Computed values

Ba3WO5Cl2 (Imm2) by r2SCAN+rVV10 → total magnetic moment per atom 0.00 μB/atom
GeLiNiRh (F-43m) by r2SCAN → mass density 8.42 g/cc, energy above the convex hull of competing phases 20 meV/atom, E_coh per atom 4.37 eV/atom, DOS at the Fermi level 0.41 per eV per atom
K2MgSnTe4 (I-42m) by r2SCAN+rVV10 → computed band gap 1.21 eV
wurtzite LiF (P63mc) by HSE06 → computed band gap 10.02 eV; vs experimental value: LiF (Fm-3m): band gap 13.7 eV (single crystal, direct)